Calculated properties

quaternary Heusler VFeCoAl (F-43m), neutral Co vacancy, 32-atom cell, μ$_i$ = μ$_i$(pure element) by r²SCAN (remark: doubtful) => E$_f$ 1.17 eV